Simulation summary

| formula | space group | case | method | remark | magnetization M [μB per atom] |
|---|---|---|---|---|---|
| Nb1 O4 V1 | Pmn2<sub>1</sub>, #31 | +2.25% strain applied along the [010] axis | PBE | - | 0.32 |
| As1 Ba1 Cl1 Mn1 | Cm, #8 | - | vdW-DF-C09 | - | 0.00 |
| Ni1 O1 | - | atomically thin sheet, keeping the CuO lattice | WC | - | 0.57 |
| Cr1 Nb1 S4 | - | atomically thin sheet, keeping the CrNbSe<sub>4</sub> lattice | PBEsol | - | 0.47 |
| ordered Co<sub>3</sub>Sn<sub>0.5</sub>Ge<sub>0.5</sub>C | P4/mmm, #123 | - | PBE | - | 0.18 |
| Cl2 P2 V1 Zr1 | - | atomically thin sheet | AM05 | - | 0.16 |
| monoclinic NiWO<sub>4</sub> | - | +2% strain applied along the [100] axis | r2SCAN+rVV10 | not the ground state | 0.33 |
| Li2 Mn1 O7 Ti2 | P2<sub>1</sub>/m, #11 | - | r2SCAN | - | 0.25 |